Computed values

We ran r2SCAN meta-GGA on an O atom (bonded to 3 In and 1 Zn; 3.01 Å from the defect) at interstitial H (charge +1; as a hydroxyl; nearest metals Ga at 2.4 Å, Zn at 2.4 Å, Zn at 2.6 Å, In at 2.6 Å and In at 2.7 Å) in amorphous In-Ga-Zn oxide (In:Ga:Zn = 3:2:1) (remark: such values missed their lab check; a learned potential made the glass) and found that its quadrupole coupling C_Q of ¹⁷O is -1.92 MHz and its field-gradient asymmetry η is 0.18.
We ran rev-vdW-DF2//r2SCAN+rVV10 on the reaction O-AlEt2* + H2O → O-AlEt(OH)* + C2H6 (co-reactant's ligand exchange; following O-H* + AlEt3 → O-AlEt2* + C2H6; the grafted Al is bonded to one O and one OH of the surface) on amorphous Ta$_2$O$_5$ with a surface OH concentration of 4.7 per nm² (1.27 nm² supercell) (remark: r2SCAN+rVV10 missed its lab check on barriers; a lower path may exist; one patch of a glass that a learned potential made) and found that its activation barrier (from the adsorbed state) is 0.91 eV, its transition-state energy (relative to the separated reactants) is 0.16 eV and its reverse barrier (from the adsorbed products) is 1.91 eV.
When the reactant complex of the gas-phase protonolysis Co(acac)2 + (CH$_3$)$_3$CNH$_2$ → Co((CH$_3$)$_3$CNH)(acac) + Hacac (quartet; Hacac: acetylacetone (enol), acac: acetylacetonate) is calculated with r2SCAN-D4//ωB97X-D3(BJ) (remark: not checked against measurements), the enthalpy at 298 K relative to the separated reactants is -51.9 kJ/mol.
When a surface N atom (bonded to 4 Al; 0.1 Å below the adsorbate-free surface's top heavy atom) beside reacted F2 (split into 2 × F (on Al)) on clean (10$\bar{1}$0)-oriented AlN surface (at a coverage of 1.08/nm²) is calculated with PBEsol ΔSCF on r2SCAN+rVV10 geometries (remark: its lab check passed, but had no case like this; other products may be lower), the core-level N 1s binding energy (from the vacuum level of the adsorbate-free surface, calibrated to one measured line) is 401.28 eV and the core-level N 1s binding-energy shift (relative to the substrate's own line) is -0.07 eV.
We ran DFT (PBEsol) on Cr diffusion along the [1$\bar{2}$10] symmetric tilt boundary with a (10$\bar{1}$2) boundary plane in hcp Ru (remark: the same calculation in r2SCAN missed its lab check; may depend on the cell's width) and found that its migration barrier of the Cr interstitial or interstitialcy (along [10-1-1]) is 2.86 eV.
We ran r2SCAN+rVV10 on a bilayer of PtSSe (S-Pt-Se from the bottom) in AbC AcB stacking (stacking sequence read from the bottom up, capital letters denote anions) (remark: not checked against measurements) and found that its valence band maximum relative to the vacuum above (at 0.25 of the way from Γ to K) is -5.142 eV, its share of the valence band maximum on layer 1 from the bottom is 60 %, its share of the valence band maximum on layer 2 from the bottom is 40 %, its conduction band minimum relative to the vacuum above (at 0.77 of the way from Γ to K) is -4.197 eV, its share of the conduction band minimum on layer 1 from the bottom is 7 % and its share of the conduction band minimum on layer 2 from the bottom is 93 %.
We ran a mean-field microkinetic model on rev-vdW-DF2 (worse than guessing on published processes) on thermal atomic layer deposition of copper on Cu(111) from Cu(dmap)2, CH$_3$CH$_2$I and H$_2$ dosed in that order (doses: 10 Pa for 2 s then 100 Pa for 10 s then 100 Pa for 10 s, with 5 s purges, dmap: 1-dimethylamino-2-propoxide) (remark: this model missed its lab check; deposition by the precursor itself is probably false at low temperatures; the precursor already loosens a ligand as it lands; the model has no sink for the precursor's carbon, so any that stays limits growth; unlimited, CVD-like growth from an endless supply of gas) and found that its net Cu growth per cycle (100 °C) is 1000 atoms/nm², its net Cu growth per cycle (200 °C) is 14000 atoms/nm², its net Cu growth per cycle (300 °C) is 130000 atoms/nm² and its net Cu growth per cycle (400 °C) is 120000 atoms/nm².
We ran rev-vdW-DF2 on W(CH$_3$)$_6$* splitting into W(CH$_3$)$_5$* and CH$_3$* on the (112) facet of tetragonal WSi$_2$, Si-terminated, with 7.2 H per nm² preadsorbed (supercell area of 1.24 nm²) (remark: this method missed its lab check on clean surfaces' barriers) and found that its activation barrier from the adsorbed reactant is 0.79 eV and its energy of the transition state less that on the clean surface, both relative to the gas is 0.59 eV.
We ran DD-PBE0 on HSE06 geometries on Cd on Si's site in 4H-SiC (P63mc) (4H polytype, charge -1, spin 1/2, on the hexagonal site of Si, about C1 symmetry, nucleus: Si with 4 C at 1.84 to 1.89 Å, 1.84 Å from the atom with the most spin, mean of 2 alike) (remark: the isotropic part lacks core polarization) and found that its isotropic ²⁹Si hyperfine coupling a is 20.0 MHz and its axial ²⁹Si hyperfine coupling b (A∥ = a + 2b) is -0.18 MHz.
When the elementary step Rh(CF$_3$C(O)CC(CF$_3$)O)(ads) → Rh(ads) + CF$_3$C(O)CC(CF$_3$)O(ads) on the Rh(100) surface is calculated with harmonic transition-state theory on optB88-vdW//rev-vdW-DF2 (remark: the same calculation in rev-vdW-DF2 missed its lab check on barriers), the log10 of the backward rate constant in s⁻¹ (300 °C, per site at unit coverages) is 4.7.
When an In atom (bonded to 5 O; 3.58 Å from the defect) at interstitial H (charge -1; as a hydroxyl; nearest metals Zn at 2.5 Å, Zn at 2.6 Å, Ga at 2.6 Å, Zn at 2.7 Å and Zn at 3.0 Å) in amorphous oxide with a metal composition of In:Ga:Zn = 5:1:6 is calculated with LAK on r2SCAN geometries (remark: such values missed their lab check, which had only other elements; a learned potential made the glass; it may ionize in a larger cell; metals trap two of the electrons, and in HSE06 such forms are almost never as stable as charge +1; includes a lasting rearrangement of the glass), the quadrupole coupling C_Q of ¹¹⁵In is 171 MHz.
When the reaction Ni(iPr-amd)2* → Ni(CH3CH(CH3)NC(CH2)NCH(CH3)CH3)(iPr-amd)* + H* on Ni/Si-terminated NiSi(111) precovered with 3.9 I per nm² (1.54 nm² cell, iPr-amd: N,N'-diisopropylacetamidinate) is calculated with r2SCAN+rVV10//rev-vdW-DF2 (remark: the same calculation in rev-vdW-DF2 missed its lab check on clean surfaces' barriers; the barrier may be too high, as the path starts above the reactants' lowest state; it binds differently on the clean surface), the energy of the transition state less that on the clean surface, both relative to the gas is 2.92 eV.
We ran r2SCAN+rVV10 + harmonic transition-state theory on rescaled r2SCAN geometries and vibrations on B hopping between interstitial positions in Ti$_2$CN (I4$_1$/amd) (along [001], the slowest diffusion direction) (remark: not checked against measurements; most of the impurity would be trapped at vacancies, so a measured diffusivity would be lower) and found that its log10 of the diffusivity in m²/s (100 °C) is -23.0, its log10 of the diffusivity in m²/s (400 °C) is -15.7, its log10 of the diffusivity in m²/s (800 °C) is -12.3, its activation energy of diffusion (Arrhenius slope at 400 °C) is 1.22 eV and its log10 of the diffusion prefactor D0 in m²/s (400 °C) is -6.5.
When the gas-phase dissociative electron attachment e⁻ + YCp2(SH) → YCp(SH)⁻ + Cp is calculated with PBE0-D3(BJ)//ωB97X-D3(BJ) (remark: not checked against measurements), the thermochemical threshold energy at 0 K is 3.80 eV.
When monoclinic (P21/c) Hf0.75Zr0.25O2 with Ge on 6.25% of the cation sites (stress-free, one quasi-random Hf23Zr7Ge2O64 cell) is calculated with r2SCAN+rVV10 (remark: not checked against measurements), the Hill bulk modulus is 216 GPa and the Hill shear modulus is 94 GPa.
When vacancy-mediated Sc diffusion in Nb$_4$N$_3$ (I4/mmm) (Nb sublattice, paired with V_Nb, rich limits at the elemental references or the onset of spontaneous vacancy formation, other compounds not considered) is calculated with PBEsol on r2SCAN geometries (remark: the same calculation in r2SCAN missed its lab check; diffusion in real samples may be far faster), the activation energy of diffusion with equilibrium vacancies (Nb-rich) is 5.90 eV and the activation energy of diffusion with equilibrium vacancies (N-rich) is 3.87 eV.
We ran r2SCAN on r2SCAN+rVV10 geometries on a surface Si atom (bonded to 3 Co and 3 Si, and to C of the adsorbate; level with the adsorbate-free surface's top heavy atom) beside reacted AlMeCl2 (split into AlCl2 (on Co) and CH3 (on Si)) on pristine CoSi$_2$(111) terminated by a complete Si–Co–Si triple layer (at a coverage of 0.91/nm²) (remark: other products may be lower) and found that its Bader charge of Si (ground state) is 1.08 e and its Bader charge of Si (with the core hole, counting its charge) is 0.02 e.
We ran PBEsol on HSE06 geometries on a B-on-Ga substitution next to a Mn-on-Ga substitution ($\mathrm{B_{Ga}}$–$\mathrm{Mn_{Ga}}$) in hexagonal GaN (charge 0, spin 2, about C1 symmetry, nucleus: Ga with 4 N at 1.94 to 1.96 Å, 3.24 Å from the atom with the most spin) (remark: the isotropic part lacks core polarization) and found that its isotropic ⁶⁹Ga hyperfine coupling a is 18.7 MHz and its axial ⁶⁹Ga hyperfine coupling b (A∥ = a + 2b) is 1.39 MHz.
We ran r2SCAN-D4/SMD//B3LYP-D4 on Nb–N bond breaking by acid (H3O⁺) hydrolysis at an oxidized niobium nitride surface in water (cluster model: NbO(OH)2-NHNbO(OH)2) (hydrolytic pathway, 1 M etchant, 3 added explicit waters) (remark: this method missed its lab check; the change with temperature is unreliable; the metal has fewer neighbors than in many solids, so may react far more easily than its film; the metal may hold too few waters; ωB97M-V's barriers on metals are below measured ones; forms with a further bridge, which can be much lower, were left out) and found that its log10 of the Eyring rate per bond in s⁻¹ (80 °C, 1 mol/L of etchant) is 9.3 and its log10 of the Eyring rate per bond in s⁻¹ (160 °C, 1 mol/L of etchant) is 10.2.
When a Tc-on-Ti substitution ($\mathrm{Tc_{Ti}}$) in rutile (TiO$_2$) (charge -1, spin 1, about D2h symmetry, nucleus: O with 2 Ti at 1.94 to 1.95 Å and 1 Tc at 2.00 Å, 2.0 Å from the atom with the most spin, mean of 2 alike) is calculated with HSE06 hybrid DFT, the principal ¹⁷O hyperfine value (smallest in size) is 1.43 MHz, the principal ¹⁷O hyperfine value (middle in size) is 1.69 MHz, the principal ¹⁷O hyperfine value (largest in size) is 7.14 MHz and the core-polarization part of the isotropic ¹⁷O hyperfine coupling is 2.00 MHz.
When a ferroelectric Pca2_1 Hf$_{0.5}$Zr$_{0.5}$O$_2$(001) film sandwiched between Ti-terminated TiN(111) electrodes under short-circuit conditions (N = 8 cation planes, ordered alloy, strained rock-salt TiN fitted to the film, atomically sharp single-domain model, polarization referenced to cubic fluorite, Al replacing the electrode metal in the plane touching the top interface, polarization directed toward the top interface) is calculated with r2SCAN+rVV10 (remark: not checked against measurements; electrons in the film probably pin an interface's barrier; the film became distorted at an interface; the reference film became distorted at an interface), the shift of the top interface's electron barrier from the unmodified interface's is -0.12 eV.
When an O atom (bonded to 1 In, 1 Ga and 1 Zn; 3.38 Å from the defect) at interstitial H (charge -1; as a hydroxyl; nearest metals Ga at 2.5 Å, In at 2.7 Å, In at 2.8 Å, In at 3.2 Å and Ga at 3.2 Å) in amorphous oxide with a metal composition of In:Ga:Zn = 1:4:1 is calculated with LAK on r2SCAN geometries (remark: such values missed their lab check; a learned potential made the glass; metals trap two of the electrons, and in HSE06 such forms are almost never as stable as charge +1), the quadrupole coupling C_Q of ¹⁷O is 4.46 MHz.
We ran r2SCAN with HSE06 band edges on interstitial Mg ($\mathrm{Mg_{i}}$) in ZrSiO$_4$ (I4$_1$/amd) (remark: the carriers may be the host's own; a lower state may be missing; a further charge may be stable) and found that its highest stable charge is 2 e and its lowest stable charge is 0.00 e.
We ran HSE06 hybrid DFT on a Mn-on-Hf substitution ($\mathrm{Mn_{Hf}}$) in ordered Hf$_{0.5}$Zr$_{0.5}$O$_2$ (Pc) (polar orthorhombic phase, Hf and Zr in alternate (001) planes, charge 0, spin 3/2, about C1 symmetry, nucleus: O with 1 Mn at 2.05 Å, 2 Zr at 2.15 to 2.41 Å and 1 Hf at 2.29 Å, 2.05 Å from the atom with the most spin) and found that its isotropic ¹⁷O hyperfine coupling a is 1.24 MHz, its axial ¹⁷O hyperfine coupling b (A∥ = a + 2b) is 2.62 MHz, its quadrupole coupling eQVzz/h of ¹⁷O is -3.25 MHz, its field-gradient asymmetry η is 0.36, its net spin on the atom (in its Voronoi cell) is -0.022 electrons and its net s spin on the atom (in its PAW sphere) is -0.001 electrons.